Q: What does PBEsol on rescaled r2SCAN geometries give for carbon in an interstitial position (Cᵢ) in TiCo (space group Pm3̄m, #221) (CH₄ and H₂ partial pressures of 1 bar each, compound formation neglected) (remark: not checked against measurements; run without spin, though r2SCAN and PBEsol would make the crystal ferromagnetic; beyond the dilute limit, so only a formal value)?
A: The log10 of the equilibrium concentration of dissolved C in atoms per host atom at 100 °C is 3.7, the log10 of the equilibrium concentration of dissolved C in atoms per host atom at 400 °C is 4.4 and the log10 of the equilibrium concentration of dissolved C in atoms per host atom at 800 °C is 5.0.